Within LDA, TiPdZnIn [F-43m] is found to have a volume of 15.7 Å³/atom.

CsKLi4AsP [Pmm2] was studied in PBEsol, where its shear modulus (Hill average) equals 12.22 GPa, its Young's modulus (Hill average) equals 30.82 GPa, its Poisson's ratio (Hill average) equals 0.261, its longitudinal speed of sound in a polycrystal equals 3.765 km/s and its transverse speed of sound in a polycrystal equals 2.141 km/s.

SnPd4Y2Si3 [#38] (constrained to the Y2Mn4SnSi3 lattice) was studied in r2SCAN, where its computed band gap equals 0.00 eV.

Within PBEsol, PbIn2Cl6 [#146] is found to have a mean electronic relative permittivity of 4.007 and a long-wavelength refractive index (mean over directions) of 2.002.